Calculated properties

At the LDA level, a sheet of VS2 (P-3m1) (2 layers) shows a density of states N(E) averaged over approximately E_F ± 0.2 eV of 0.642 states/eV per atom.

According to PBE+rVV10L, the (001) facet of argutite (germanium(IV) oxide) (7.2 Å thick film) (remark: doubtful: it includes the strain energy of another functional's geometry) has a surface energy of 2.26 J m-2.

At the GGA-PBEsol level, S_Cl in rubidium chloride (Cmmm) (1-in-16 doping, with -1.2% equibiaxial strain parallel to (110)) shows a calculated largest eigenvalue gap in the neighborhood of the Fermi level of 3.597 eV and a calculated electronic gap between occupied and empty levels of 0.347 eV. Measurements on undoped RbCl (rocksalt, Fm-3m) find a band gap of 8.2 eV (80 K, direct, Γ15(3/2)-Γ1 interband threshold, optical absorption).

At the r²SCAN level, v_As[0] (next to 3 Ga and 1 In) in ordered In0.6Ga0.4As (Cm) (supercell size: 30 atoms, reference: pure elements) shows an E_form of 3.19 eV.